First-principles data

[r2SCAN] AuIrSc4 (P4/mmm) (remark: doubtful): average volume per atom = 21 Å3/atom
[PBEsol] PdRhLa2 (P4/mmm): near-Fermi-level density of states (DOS, window half-width ≈ 0.2 eV) = 0.595 states/eV per atom, G_Hill = 16.12 GPa, polycrystalline Young's modulus (Hill) = 45.50 GPa, elastic stiffness constant C11 = 125.1 GPa, elastic stiffness constant C12 = 67.75 GPa, elastic stiffness constant C13 = 66.53 GPa
[PET-OMAD-S (machine-learned potential)] SnBa3N (Pm-3m): average volume per atom = 33 Å3/atom
[PET-OMat-S (machine-learned potential)] MoScN3 (Ama2): B0 = 134 GPa
[SevenNet-0 (machine-learned potential)] MnIrV (P63/mmc): B0 = 203 GPa
[PET-OMat-S (machine-learned potential)] RhIr2Fe (I-4m2): wavenumber of the lowest-lying optical phonon at the Brillouin zone centre (negative if imaginary) = 134.2 1/cm
[PBEsol] RhMoV2 (P4/mmm): elastic stiffness constant C13 = 205.8 GPa, elastic stiffness constant C33 = 317.2 GPa, elastic stiffness constant C44 = 93.46 GPa, ν (Hill average) = 0.337, vL (polycrystal) = 6.365 km s⁻¹, speed of sound (shear waves, polycrystal) = 3.155 km s⁻¹
[PBEsol] GaIn2P2Sb (I-4m2), at p = 2 GPa (remark: without LO-TO splitting): top zone-centre optical mode = 322 1/cm